Calculated properties

Crystal & Symmetry & Case & Theory & Remark & ΔE_sub [eV] \\
\hline
Bi3TeS2 & P-3m1 & selenium substitutional on sulfur (6-fold site), 1 in 12 & rVV10 & - & 0.25 \\
Sc2SiTe & R-3m & arsenic substitutional on silicon, 1 in 7 & DFT-r2SCAN & - & -2.09 \\
Mo5B2P & Fmmm & arsenic substitutional on phosphorus, 1 in 4 & MACE-MPA-0 (machine-learned potential) & - & 1.06 \\
β-Ti3Au & - & molybdenum substitutional on gold, 1 in 8 & DFT-PBEsol & - & 1.80 \\
V3MnIr4 & Cmmm & ruthenium substitutional on iridium (site 2 of 2), 1 in 16 & SevenNet-l3i5 (machine-learned potential) & - & 0.42 \\
Al8AsSb7 & P3m1 & P substituting for Sb (site 2 of 7), 1 in 21 & r2SCAN-L & doubtful: it includes the strain energy of another functional's geometry & -0.65 \\
YScIn6 & P4/mmm & lead substitutional on indium (next to 8 In and 4 Y), 1 in 24 & DFT-HSE06 & - & 0.24 \\
ZnGa4Al5 & P-1 & tin substitutional on gallium (site 2 of 2), 1 in 20 & DFT-HSE06 & - & 0.62 \\
Sn4S5SeTe2 & Pm & bromine substitutional on sulfur (site 5 of 5), 1 in 10 & PET-MAD-S 1.6 (machine-learned potential) & doubtful: it includes the strain energy of another functional's geometry & -0.27 \\
Sn3Si13 & Pm & Pb substituting for Sn (site 2 of 3), 1 in 6 & DFT-r2SCAN & - & 0.68 \\
Sc2ZrGa2 & P4/mbm & silicon substitutional on gallium, 1 in 12 & DFT-r2SCAN & - & -0.40 \\
platinum dinitride (PtN2) & Pa-3 & gold substitutional on platinum, 1 in 8 & DFT-r2SCAN & doubtful & 2.95 \\
In5Ga2P5As2 & Cm & germanium substitutional on gallium (next to 4 P), 1 in 6 & DFT-PBEsol & doubtful & 1.05 \\
Hf2Zr3TiN6 & C2/m & vanadium substitutional on hafnium, 1 in 6 & DFT-r2SCAN & - & 1.35 \\
Ir3Si & I4/mcm & zinc substitutional on silicon, 1 in 8 & r2SCAN-L & doubtful: it includes the strain energy of another functional's geometry & 1.72 \\
LuAuSi & P-6m2 & gallium substitutional on silicon, 1 in 8 & DFT-r2SCAN & - & -0.28 \\